Calculated properties

Sn6CoY2 in Cmmm by r2SCAN -> E_form -0.41 eV per atom
CaSiO3 in P21/c by Meep, on r2SCAN with the gap of HSE06 -> wire-grid PER at 193 nm 0.0 dB, transmittance of the wire-grid polariser at a wavelength of 193 nm 96 %
Sr6ScAlB6O18 in R-3, temperature: 300 by HSE06 -> maximum directional lattice thermal conductivity κ_lat at room temperature (BTE with HSE06 force constants) 2.96 W/m·K, isotropic average of κ_l at room temperature in the absence of isotopic disorder (HSE06 Boltzmann transport calculation) 2.45 W/m·K, 4ph share of the total scattering rate of heat-carrying phonons at room temperature (HSE06 phonon BTE) 6.4 %, cutoff MFP giving half of the total lattice thermal conductivity at room temperature by the BTE with the HSE06 hybrid functional 20.5 nm, a-axis lattice thermal conductivity at room temperature (BTE, HSE06) 2.17 W/m·K, bb component of the lattice thermal conductivity tensor at room temperature (BTE with HSE06 force constants) 2.17 W/m·K
GaBa3N3(20-21) slab in P63/m by r2SCAN -> surface energy 0.53 J m⁻²
Mn2Ba3O8 in R-3m by Boltzmann equation in r2SCAN+U (remark: without scattering by spins) -> ratio of κ_ph along the most conductive direction to that along the least conductive (300 K, Boltzmann equation, r²SCAN+U) 1.19, lattice thermal conductivity along the least conductive direction at room temperature (BTE, r2SCAN+U) 0.93 W/m·K, average κ_lat (r2SCAN+U, 300 K) 0.98 W/m·K
Al2Sr3O6 in R-3 by HSE06 (remark: without LO-TO splitting) -> top zone-centre optical mode 908 cm^-1
antifluorite Mg2Si(110) slab by r2SCAN -> surface energy 0.86 J m⁻²
AgSnTe2 in P4/mmm by r2SCAN -> majority-minus-minority spin polarisation of the current 0.00 %, lowest intraband plasma frequency over all polarization directions 4.47 eV, ħω_p (largest principal component) 5.65 eV, resistivity–mean free path product 15.0 10⁻¹⁶ Ω m², minimum ρλ over the transport axes 12.2 10⁻¹⁶ Ω m², (ρλ)_max (worst axis) 17.0 10⁻¹⁶ Ω m²
SrSbO2Cl in Cmcm by r2SCAN+rVV10 -> ρ 4.99 g/cm^3, decomposition energy (negative if stable) -63 meV/atom, cohesive energy E_c 4.74 eV per atom
Mg2TeSe in R3m, temperature: 300 by HSE06 -> maximum directional lattice thermal conductivity κ_lat at room temperature (BTE with HSE06 force constants) 13.51 W/m·K, isotropic average of κ_l at room temperature in the absence of isotopic disorder (HSE06 Boltzmann transport calculation) 13.32 W/m·K, 4ph share of the total scattering rate of heat-carrying phonons at room temperature (HSE06 phonon BTE) 14.5 %, cutoff MFP giving half of the total lattice thermal conductivity at room temperature by the BTE with the HSE06 hybrid functional 100.1 nm, a-axis lattice thermal conductivity at room temperature (BTE, HSE06) 13.51 W/m·K, bb component of the lattice thermal conductivity tensor at room temperature (BTE with HSE06 force constants) 13.51 W/m·K
Ge2Sb2Se5 in P-3m1 by r2SCAN+rVV10 -> mean atomic volume 24.9 A^3/atom
Cr2Ho2C3(001) slab in C2/m by r2SCAN -> work function φ 2.56 eV
Nb2Ti2BaO6 in P4/mmm by r2SCANh -> computed band-gap energy 0.00 eV
Nb2Te2Se in P21/m by r2SCAN -> 300 K resistivity of 8-nm-wide square nanowires calculated with the r²SCAN functional 220.5 μΩ·cm
Pt4Pd in I4/m by r2SCAN, intrinsic part, bands filled at 300 K (remark: without its moments) -> spin-Hall conductivity (SHC) at the r²SCAN level 2018 ħ/e S/cm, r²SCAN intrinsic SHC for a spin current polarized along its flow direction 318 ħ/e S/cm
ScTeS in Cmcm, temperature: 300, mass of: S, mass: 127.6 by Boltzmann equation in r2SCAN+rVV10, with S's mass set to 127.6 (remark: without scattering by electrons; metallic, and in good metals electrons carry most of the heat; the lattice part leaves out scattering by electrons, so may be too high) -> κ_l,avg (300 K, BTE, r2SCAN, mass of one element modified) 6.38 W/m·K, largest eigenvalue of κ_lat (r2SCAN, phonon BTE, T = 300 K, one element's mass altered) 8.80 W/m·K, smallest principal component of the lattice thermal conductivity tensor at room temperature from the Boltzmann transport equation with r²SCAN and a modified mass for one element 2.35 W/m·K, κ_L,max/κ_L,min at room temperature (r²SCAN, BTE, mass of one element modified) 3.75, orientationally averaged lattice thermal conductivity κ_l at room temperature with monoisotopic elements and mass substitution on one species (Peierls–Boltzmann equation, r2SCAN) 6.50 W/m·K, a-axis lattice thermal conductivity κ_lat at room temperature with mass substitution on one element (r2SCAN, phonon BTE) 8.01 W/m·K
ullmannite-type IrBiTe by r2SCAN -> E_form -0.29 eV per atom
Na3Si3N5 in P-1 by r2SCAN -> κ_L along a at room temperature (BTE, r2SCAN) 8.02 W/m·K, phonon thermal conductivity along b at room temperature from r²SCAN Boltzmann transport calculations 6.57 W/m·K, r2SCAN BTE lattice thermal conductivity along c at room temperature 8.31 W/m·K, phonon MFP at 50% of cumulative κ_L at room temperature from the Boltzmann transport equation with r2SCAN 68.2 nm, isotopically pure average lattice thermal conductivity at room temperature (r2SCAN, BTE) 7.42 W/m·K, four-phonon contribution to the total scattering rate of heat-carrying phonons at room temperature (BTE, r2SCAN) 8.8 %
Al7GaO12 in R-3 by r2SCAN+rVV10 -> ρ 4.35 g/cm^3, decomposition energy (negative if stable) 7 meV/atom, cohesive energy E_c 6.38 eV per atom
Ga8Fe4Gd in I4/mmm by r2SCAN -> shear modulus μ 51 GPa, elastic modulus 131 GPa
MgBa2S3 in Pnma by r2SCAN+rVV10 -> bulk modulus B 48 GPa
GaZnAgS3 in Cm by r2SCAN+rVV10 -> ρ 4.56 g/cm^3, decomposition energy (negative if stable) 22 meV/atom, cohesive energy E_c 3.57 eV per atom
LiBa2AlC4N8 in P212121 by r2SCAN+rVV10 -> magnetic moment 0.00 μB/atom
GaCdSbTe in Pca21 by r2SCAN+rVV10 -> bulk modulus B 48 GPa